Simulation summary

Compound	Symmetry	Case	Method	Result
WRh2Zn	Fm-3m	-	DFT-r2SCAN	net spin moment 0.3 μB per atom
ZrNi2Cu	Cmcm	-	DFT-r2SCAN	bulk modulus B 172 GPa
vanadium(II) oxide	#59	-	DFT-HSE06	theoretical bandgap 3.2 eV
(C3N3Cl3)(Cl2)2	#8	-	PBE+D3	crystal density 2.00 g/cm3
Ta3Co2Ni4Ga3	#139	no spin	DFT-r2SCAN	volume per atom 13 A^3/atom
ZrVTe	P4/nmm	-	r2SCAN+rVV10	formation enthalpy -0.5 eV atom⁻¹
Sc3RhPt2Sn3	#189	-	DFT-r2SCAN	volume per atom 19 A^3/atom
SrP2O6	Fdd2	-	DFT-HSE06	net spin moment 0.0 μB per atom